Calculated properties

| formula | space group | system | functional | DOS within ~0.2 eV of E_F [states/eV per atom] | strain-induced change in total energy [meV/atom] | half-trace of the in-plane stress tensor (compression negative) [GPa] |
|---|---|---|---|---|---|---|
| trigonal ordered In₀.₂₅Ga₀.₇₅Te | P3m1, trigonal | under biaxial strain of +2% in the (0001) plane | LDA | 0.026 | 6.196 | 1.542 |